## ScGe on SiGe(001)
DFT-r2SCAN results
interfacial energy: 0.90 J/m^2